Simulation summary

Q: What does HSE06 give for KMnCl3 (space group Pm-3m) (-1% biaxial strain in the (111) plane) (remark: doubtful)?
A: The hole effective mass m_h* harmonically averaged over directions is 1.028 m_0.

Q: What does r2SCAN+rVV10 give for Cl8Hg2In2Pd (space group No. 12) (remark: doubtful)?
A: The hole effective mass m_h* harmonically averaged over directions is 1.103 m_0.

Task: estimate the N12 result for C2H8MnN2O4Te2 (space group No. 14) (under an applied pressure of 8 GPa).
Answer: hole effective mass m_h* harmonically averaged over directions 0.764 m_0 and maximum local spin moment 4.359 Bohr magnetons

Q: What does PBEsol give for barium metaniobate (BaNb2O6) (space group No. 51)?
A: The hole effective mass m_h* harmonically averaged over directions is 1.949 m_0.

Task: estimate the PBEsol result for moganite (silica) (+1.5% uniaxial deformation along [100]) (remark: doubtful).
Answer: hole effective mass m_h* harmonically averaged over directions 2.954 m_0

Task: estimate the r2SCAN result for vacancy-ordered double perovskite Br6Rb2Se (-2.4% uniaxial deformation along [111]) (remark: doubtful).
Answer: hole effective mass m_h* harmonically averaged over directions 1.095 m_0

Q: What does AK13 give for AgAlO5Sc2 (space group No. 156)?
A: The hole effective mass m_h* harmonically averaged over directions is 1.994 m_0 and the median optical transition energy is 7.664 eV.

Q: What does r2SCAN give for Al2Ga2S5Se (space group No. 5) (+1.5% biaxial strain parallel to (001), zero out-of-plane strain)?
A: The hole effective mass m_h* harmonically averaged over directions is 0.670 m_0 and the mean in-plane normal stress in the tension-positive convention is 3.390 GPa.